compound & space group & case & theory & remark & E_f [eV/atom] \\
\hline
Sr2LiAl7 & P-4m2 & - & MACE-MPA-0 (machine-learned potential) & - & -0.22 \\
Ti2Co2SiGe & Pm & Pm order with 58% unlike pairs & DFT-PBEsol & - & -0.79 \\
KBe2BO3F2 & R-3c & - & SevenNet-l3i5+D3(BJ) (machine-learned potential) & - & -2.88 \\
ZrNbNi2Si4 & P4mm & - & revTPSS & doubtful: it includes the strain energy of another functional's geometry & -0.72 \\
K2TcF6 & P-3m1 & - & DFT (LDA) & doubtful: it includes the strain energy of another functional's geometry & -2.77 \\
Be2Ge2P3As & C2 & - & PET-MAD-S 1.6 (machine-learned potential) & - & -0.30 \\
TaSn3Se6Te2 & P-6m2 & - & PET-OMat-S (machine-learned potential) & doubtful: it includes the strain energy of another functional's geometry & -0.16 \\
MnFe11Pt4Pd2Ni2 & I4mm & - & BEEF-vdW & doubtful: it includes the strain energy of another functional's geometry & -0.03 \\
YSc2InC & P4/mmm & - & SevenNet-0 (machine-learned potential) & - & -0.65 \\
Ti3TaCN & Amm2 & - & vdW-DF2 & doubtful: it includes the strain energy of another functional's geometry & -0.85 \\
YSn2N3 & I4/mmm & - & AM05 & doubtful: it includes the strain energy of another functional's geometry & -0.41 \\
Cu6Fe2SnS8 & P-4m2 & - & MACE-MPA-0 (machine-learned potential) & not the ground state & -0.33 \\